compound; space group; system; functional; remark; substitution energy [eV]
monoclinic Y6AsSe5; C2/m; nitrogen on the selenium site (site 2 of 3), 1 of 15 replaced; BEEF-vdW; doubtful: it includes the strain energy of another functional's geometry; 0.49